{"compound": "amorphous SiO2 layer between (110)-oriented molybdenum electrodes with an additional 1.8 oxygen atoms per square nanometre", "system": "interstitial F (1.7 Å into the amorphous SiO2 from the electrode's outer plane; nearest its centre are F at 0.0 Å, Mo at 2.1 Å and Mo at 2.1 Å) in a stack", "method": "PBEsol on r2SCAN geometries", "remark": "atoms' shifts narrowly missed their lab check; one small model of the interface; the stack has a lower, rebuilt form", "average initial-state Mo 3d BE shift due to the defect for 2 atoms 2.1 Å from its center [eV]": 0.29, "defect-induced initial-state ΔEB(O 1s) for one atom at a distance of 2.8 Å from the defect center [eV]": -0.02, "defect-induced initial-state ΔEB(Mo 3d) for one atom at a distance of 3.0 Å from the defect center [eV]": -0.05, "defect-induced initial-state ΔEB(O 1s) for one atom at a distance of 3.1 Å from the defect center [eV]": -0.01, "defect-induced initial-state ΔEB(O 1s) for one atom at a distance of 3.2 Å from the defect center [eV]": -0.01, "defect-induced initial-state ΔEB(O 1s) for one atom at a distance of 3.3 Å from the defect center [eV]": -0.05}
{"compound": "P at the Σ3 (112)[1-10] CTB in BCC W", "system": "on W sites, solute coverage 1.36 atoms/nm²", "method": "PBEsol+SOC + Landauer transport", "remark": "the same calculation in r2SCAN missed its lab check on pure metals' clean boundaries; the functionals differ widely on the added resistance; may not be converged", "solute contribution to the specific grain boundary resistance [fΩ m²]": 0.14, "specific resistance (resistance × area) [fΩ m²]": 1.33, "electron reflection coefficient R (mean) [%]": 50.9, "ballistic Landauer conductance per unit area [×10¹⁵ S/m²]": 0.3838}
{"compound": "tantalum diboride", "space_group": "P6/mmm, No. 191", "system": "vacancy-mediated migration of Re, replacing tantalum, with a tantalum-site vacancy as its partner", "method": "RPBE on r2SCAN geometries", "remark": "not checked against measurements; activation energies built on it missed their lab check", "migration barrier within the (001) plane [eV]": 4.73, "upper bound on the barrier to 3D long-range migration, Em [eV]": 7.24, "peak energy of the highest impurity–vacancy exchange step, measured from the most strongly bound impurity–vacancy pair [eV]": 3.78}
{"compound": "amorphous In-Ga oxide (In:Ga = 1:2)", "system": "O atom (bonded to 1 In and 2 Ga; 3.78 Å from the defect) at an O vacancy holding two H (charge +2; as one H on metal and a hydroxyl; the missing O was bonded to 3 Ga; nearest metals Ga at 2.0 Å, Ga at 2.1 Å, Ga at 2.3 Å, Ga at 2.8 Å and Ga at 3.1 Å)", "method": "r2SCAN", "remark": "not checked against measurements; a learned potential made the glass; without the cell's charged background, about 0.2 eV higher per unit of positive charge; with the core hole its sign may differ", "initial-state contribution to the O 1s binding energy shift from the average over O atoms in the defect-free film [eV]": -0.68, "defect-induced initial-state shift in the O 1s binding energy of the same atom [eV]": -0.02}
{"compound": "the aqueous reaction NH2OH + GeH2(OH)(SiH3) → GeH2(OH)(ONH2) + SiH4", "system": "undissociated molecules at 1 mol/L in pure water, no explicit solvent", "method": "ωB97M-V/C-PCM//B3LYP-D4", "remark": "checked against only a few measurements", "ΔG at 25 °C [kJ mol⁻¹]": -26.1}
{"compound": "gallium phosphide", "system": "Be_i defect, in the lowest-energy configuration along its migration path", "method": "PBEsol", "remark": "not checked against measurements", "relaxation volume in charge state +2 with the Fermi level at the valence band maximum [Å3]": 9.8, "charge-state +2 relaxation volume, Fermi level pinned to the conduction band edge [Å3]": 3.0}
{"compound": "H transfer to the surface (N(CH3)2* → CH3NCH2* + H*) on the Si-terminated NbSi2(10-12) slab with a preadsorbed C layer of 5.9 atoms nm⁻²", "system": "surface cell area 1.53 nm²", "method": "optB88-vdW//rev-vdW-DF2", "remark": "the same calculation in rev-vdW-DF2 missed its lab check on clean surfaces' barriers; the surface itself rearranges; the layer rearranges into a lower form than its reference; the layer has a lower arrangement that the search missed; counts from the reactant's rearranged layer; the top may be too high, as its layer is in a higher form than the reactant's; the search may have missed a lower arrangement of the layer; the layer is metastable; a lower path, on which other bonds change too, may exist; the barrier may be too low, as DFT didn't follow the whole path", "reaction barrier measured from the adsorbed reactant [eV]": 1.35}
{"compound": "oxygen vacancy near the interface of germanium (001) with GeO2", "system": "0.6 Å into the amorphous GeO2 from interface 1, total charge 0, reaction: among the atoms of Ge-Ge + HCl, a step that breaks Ge-Ge and O-H and forms Ge-Cl, Ge-O, Ge-H and Ge-O", "method": "HISS + transition-state theory with a kT/h prefactor", "remark": "one path at one site in one model; a more direct path may be much lower; may include a change elsewhere in the stack; not checked against measurements", "log10 of the forward rate constant (s⁻¹) from the ZPE-corrected barrier at 125 °C": 6.6, "log10 of the forward rate constant (s⁻¹) from the ZPE-corrected barrier at 400 °C": 9.4, "log10 kr (s⁻¹, ZPE-corrected, T = 125 °C)": -18.1, "log10 kr (s⁻¹, ZPE-corrected, T = 400 °C)": -5.2}